orthorhombic Li5InS4 (Pmmn)
functional: strained cells' stresses (r2SCAN+rVV10)
longitudinal modulus M passed to AMSET: 65 GPa

tetragonal tungsten digermanide (I4/mmm), (101) surface plane
functional: r2SCAN meta-GGA
E_surf: 1.52 J/m^2